Computed values

Calculations on the (001) facet of Hf4Co2In3Ga2 (space group P2/m, No. 10) with r²SCAN yield a surface energy per unit area of 1.50 J m-2.
With r²SCAN+rVV10, we obtain for the (001) facet of BaBiO(BO3) (space group Pnma, No. 62) a surface energy per unit area of 0.57 J m-2.
With r²SCAN+rVV10, we obtain for the (101) facet of P4O3S6 (space group P21/m, No. 11) a surface energy per unit area of 0.13 J m-2.
Calculations on the (001) surface of Hf4O (space group Cmce) with r²SCAN yield a surface energy per unit area of 2.00 J m-2.
Calculations on the (110) surface of Y2Ta3Ge4 (space group P21/c) with r²SCAN yield a surface energy per unit area of 1.86 J m-2.
With r²SCAN, we obtain for the (001) facet of anhydrite (CaSO4) a surface energy per unit area of 0.43 J m-2.
Calculations on the (0001) surface of Sc6IrO12 (space group R-3) with r²SCAN yield a surface energy per unit area of 0.92 J m-2.
With r²SCAN+rVV10, we obtain for the (10-10) facet of ordered Cd0.2Zn0.8Te (space group P3m1, No. 156) a surface energy per unit area of 0.36 J m-2.
With r²SCAN, we obtain for the (12-32) facet of Ni6ZnGa8 (space group R-3, No. 148) (no spin) a surface energy per unit area of 1.57 J m-2.
Calculations on the (010) facet of SrZr2N3 (space group Pnma, No. 62) with r²SCAN yield a surface energy per unit area of 0.71 J m-2.
With r²SCAN, we obtain for the (211) facet of Ca3ZnO (space group Pm-3m, No. 221) a surface energy per unit area of 0.80 J m-2.
Calculations on the (021) facet of CuSi2Sb3 (space group Cc, No. 9) with r²SCAN yield a surface energy per unit area of 0.63 J m-2.
Calculations on the (20-21) facet of MnSn (space group P6/mmm, No. 191) with r²SCAN yield a surface energy per unit area of 0.98 J m-2.
Calculations on the (0001) surface of Sr2CuO2Br (space group R-3m) with r²SCAN+rVV10 yield a surface energy per unit area of 0.65 J m-2.
Calculations on the (30-32) surface of hexagonal Pd2Ge (space group P-62m) with GGA-PBEsol yield a surface energy per unit area of 1.46 J m-2.
With r²SCAN, we obtain for the (110) surface of FeRu (space group Pm-3m) a surface energy per unit area of 2.54 J m-2.
Calculations on the (10-12) facet of HgMoN2 (space group P63/mmc, No. 194) with r²SCAN+rVV10 yield a surface energy per unit area of 1.96 J m-2.
With r²SCAN, we obtain for the (14-50) facet of Mg3TeO6 (space group R-3, No. 148) a surface energy per unit area of 1.49 J m-2.
With r²SCAN, we obtain for the (031) facet of Ti2VPt5 (space group Ibam, No. 72) a surface energy per unit area of 2.07 J m-2.
Calculations on the (001) facet of Sr2Ti2O5 (space group P4/mmm, No. 123) with r²SCAN yield a surface energy per unit area of 1.12 J m-2.
Calculations on the (110) facet of Fe5Ni (space group Cmmm, No. 65) with r²SCAN+rVV10 yield a surface energy per unit area of 2.93 J m-2.
Calculations on the (131) facet of CrB-type NbB (space group Cmcm, No. 63) with r²SCAN yield a surface energy per unit area of 3.33 J m-2.
With r²SCAN, we obtain for the (11-21) surface of Mo2Ni3Si (space group P63/mmc) a surface energy per unit area of 2.97 J m-2.
Calculations on the (001) facet of NaBi3O4I2 (space group Amm2, No. 38) with r²SCAN yield a surface energy per unit area of 0.25 J m-2.